Formula  Symmetry  Case  Functional  Average DOS within approximately ±0.2 eV of the Fermi level [states/eV per atom]
(10$\bar{1}$0)-oriented Hf$_3$RhCo$_2$Al$_3$ surface  P$\bar{6}$2m  d$_{slab}$ = 11.9 Å  r2SCAN+rVV10  0.680
NiCu3Al3  R3m  (11-20) surface, 6.7 Å film  PBEsol  0.466